{"formula": "rhombohedral KSr15MgAl7Nb8O48", "sg": "#160", "xc": "r2SCAN", "formation energy [eV/atom]": -3.19}
{"formula": "GeSiO4", "sg": "C2221", "xc": "r2SCAN", "formation energy [eV/atom]": -2.37}
{"formula": "gamma-manganese monoselenide", "xc": "r2SCAN+rVV10", "formation energy [eV/atom]": -0.91, "measured": "MnSe (α, Fm-3m): formation enthalpy -177.9 kJ/mol (298.15 K, evaluated from high-temperature and solubility data)"}
{"formula": "Mg2Hg8SeS9", "sg": "P1", "xc": "r2SCAN+rVV10", "formation energy [eV/atom]": -0.45}
{"formula": "trigonal Li2V7S8", "sg": "#164", "xc": "r2SCAN", "formation energy [eV/atom]": -1.31}
{"formula": "monoclinic MnAs2O4", "sg": "#14", "xc": "r2SCAN+U", "formation energy [eV/atom]": -1.59}
{"formula": "orthorhombic Li2MgSnSe4", "sg": "#31", "xc": "r2SCAN+rVV10", "formation energy [eV/atom]": -1.09}
{"formula": "monoclinic ordered NaHf0.75Ti2.25N4", "sg": "#6", "xc": "r2SCAN", "formation energy [eV/atom]": -1.63}
{"formula": "trigonal CuSe (cupric selenide)", "sg": "#164", "xc": "r2SCAN", "formation energy [eV/atom]": -0.21, "measured": "CuSe (hexagonal, P63/mmc): formation enthalpy -40 kJ/mol"}
{"formula": "cubic Pt2GaGe3", "sg": "#224", "xc": "r2SCAN", "formation energy [eV/atom]": -0.40}
{"formula": "orthorhombic Zr3Si2S", "sg": "#59", "xc": "r2SCAN", "formation energy [eV/atom]": -1.21}
{"formula": "rhombohedral Mg3MoO6", "sg": "#148", "xc": "r2SCAN", "formation energy [eV/atom]": -2.62}